Calculated properties

Q: What does PET-OMat-S (machine-learned potential) give for wurtzite ZnS (initially wurtzite)?
A: The total energy with respect to the P63mc structure (form 1) is 2.04 meV atom⁻¹.

Task: estimate the SevenNet-l3i5 (machine-learned potential) result for ordered Ba0.5Ca0.5SnO3 in P4/mmm.
Answer: V/N 14.1 Å³ per atom

Task: estimate the DFT-PBEsol result for TiPtIr2Si4 in Pm (+3% uniaxial strain along [001]).
Answer: unit-cell parameter a 5.418 Å, b lattice parameter 3.485 Å, lattice constant c 6.295 Å, ρ 10.34 g/cm³, average nearest-neighbor distance 2.430 Å and minimum distance from Ir to its nearest neighbors 2.362 Å

Q: What does DFT-PBEsol give for In2Ga4ScAlSe12 in P1?
A: The V/N is 23.5 Å³ per atom.

Task: estimate the DFT-PBEsol result for HfTi3N4 in C2/m.
Answer: V/N 9.9 Å³ per atom

Task: estimate the DFT-PBEsol result for rock-salt HfB.
Answer: density of electronic states g(E) within roughly 0.2 eV on either side of the Fermi level 0.538 states/eV per atom, average band velocity magnitude at EF 6.875 10⁵ m/s, Drude plasma energy ħω_p averaged over directions 7.141 eV and ⟨ρλ⟩ (orientational average) 6.918 10⁻¹⁶ Ω m²

Task: estimate the DFT-PBEsol result for TaWO4 in P-42_1m (+3% axial strain in the [100] direction).
Answer: V/N 11.5 Å³ per atom

Task: estimate the PET-OMAD-S (machine-learned potential) result for ordered Hf0.25Ti0.25Zr0.5O2 in P-42m (-2% axial strain in the [001] direction).
Answer: E_strain 4.131 meV atom⁻¹ and σ_uniaxial (tensile > 0) -6.319 GPa

Task: estimate the PBE0@PBE result for an isolated sheet of NaAlI4.
Answer: theoretical lowest direct band-gap energy E_dir 3.571 eV

Q: What does PBE+rVV10L give for rock-salt AgF in Fm-3m (remark: doubtful)?
A: The density of electronic states g(E) within roughly 0.2 eV on either side of the Fermi level is 0.183 states/eV per atom.

Q: What does DFT-PBE give for KFe2S6 in Fd-3m (at 2 GPa) (remark: not the ground state)?
A: The total magnetic moment per atom is 0.40 μ_B/atom.

Q: What does DFT-PBE give for MnCoPd2 in Pmmm (-1.2% equibiaxial strain in (100))?
A: The total magnetic moment per atom is 1.58 μ_B/atom.